DFT results

[WC] FePt, slab cut parallel to the (110) plane, about 8 Å thick, with Ni for the outermost Fe: magnetic moment = 1.12 μB per atom